First-principles data

Calculations on LaGaSn in P6/mmm with AM05 yield a calculated band gap of 0.00 eV.
Calculations on Re2S4Se2Ti in P3m1 (under 4 GPa) with DFT (LDA) yield a calculated band gap of 0.00 eV.